Computed values

formula; symmetry; functional; remark; enthalpy of mixing ΔH_mix from the P4/mmm end members ZrHg and PdHg [meV atom⁻¹]
Zr-Pd-Hg compound ZrPdHg2; No. 123; RPA@r2SCAN; doubtful: the cell and its end members may not have kept one structure; 61.40